## perovskite cell of 8 SrHfO3 units with 2 of its hafnium atoms replaced by tin, a single unstressed quasi-random cell
LDA results
remark: not checked against measurements
formation energy relative to 0.75 perovskite SrHfO3 + 0.25 perovskite SrSnO3: -24.9 meV per formula unit